DFT results

1. rhombohedral As5La8S3 (R-3m, #166): HSE06 hybrid DFT theoretical energy gap 0.00 eV